Simulation summary

According to r²SCAN+rVV10 with HSE06 band edges, a missing In atom (VIn) in beta-InSe has a trap level Et − Ev (−/0) of 0.04 eV and a trap depth Ec − Et (−/0) of 1.16 eV.

At the r²SCAN+rVV10 level, tetragonal Br5KPb2(112) surface (I4/mcm) (top layer half a plane of Br, then half a plane of K2Pb2, Br, half a plane of Br and Pb) shows an unoccupied surface-state position below the conduction band edge of 0.11 eV and a direction-averaged surface stress (tensile positive) of 0.1 N/m.

At the r²SCAN with HSE06 band edges level, the H interstitial (H_i) in rhombohedral CdN8Na4U3 (R-3m) (in the growth that favours it most) shows a defect formation energy at mid-gap of 0.59 eV.

At the r2SCAN level, rhombohedral As4CdGa4Se(11-20) surface (R3m) (top layer As4CdGa4Se, then As4CdGa4Se, from the bulk band edges) shows an IP of 5.2 eV.

At the r²SCAN with HSE06 band edges level, Ba vacancy in BaZnP2O7 (P-1) (in the growth that favours it most) (remark: further charges may be stable) shows a defect formation energy at the valence band maximum (q = +1) of 3.95 eV, a defect formation energy at the valence band maximum (q = 0) of 4.29 eV, a defect formation energy at the valence band maximum (q = -1) of 4.79 eV and a defect formation energy at the valence band maximum (q = -2) of 6.80 eV.

At the r²SCAN with HSE06 band edges level, a missing Zn atom (VZn) in orthorhombic CdSSe4Zn4 (Imm2) (site 4d at 0 0.2 0.02, in the growth that favours it most) (remark: further charges may be stable) shows a defect formation energy at the valence band maximum (q = +2) of 1.48 eV, a defect formation energy at the valence band maximum (q = 0) of 2.23 eV, a defect formation energy at the valence band maximum (q = -1) of 2.53 eV and a defect formation energy at the valence band maximum (q = -2) of 3.61 eV.

According to r2SCAN, orthorhombic CaCuO4Rh(101) surface (Imma) (top layer half a plane of Cu, then Ca) has a direction-averaged surface stress (tensile positive) of 0.3 N/m.

At the HSE06 level, a missing Si atom (VSi) in monoclinic BaN10Si7 (Pc) (site 2a at 0.42 0.03 0.34) (remark: further charges may be stable) shows a trap level Et − Ev (3−/2−) of 2.29 eV, a trap depth Ec − Et (3−/2−) of 2.98 eV, a trap level Et − Ev (4−/3−) of 3.28 eV and a trap depth Ec − Et (4−/3−) of 1.99 eV.

At the r²SCAN with HSE06 band edges level, the H interstitial (H_i) in monoclinic Hf3N2O3 (Cm) (remark: further charges may be stable) shows a trap level Et − Ev (−/+) of 2.82 eV and a trap depth Ec − Et (−/+) of 1.61 eV.

According to r²SCAN+rVV10 with HSE06 band edges, a missing Zn atom (VZn) in monoclinic AgInSe3Zn (Cm) (in the growth that favours it most) (remark: further charges may be stable) has a defect formation energy at mid-gap of 0.81 eV.

At the r²SCAN with HSE06 band edges level, a F substitutional on S (FS) in orthorhombic S4Sc2Sr (Pnma) (site 4c at 0.09 0.25 0.57, in the growth that favours it most) shows a defect formation energy at the valence band maximum (q = +1) of -1.07 eV and a defect formation energy at the valence band maximum (q = 0) of 1.23 eV.

According to r²SCAN with HSE06 band edges, a Ca substitutional on Ag (CaAg) in alpha-AgI3O8 (site 2b at 0.5 0 0.03, in equilibrium with the phases into which the crystal would decompose) (remark: further charges may be stable) has a defect formation energy at mid-gap of 1.12 eV.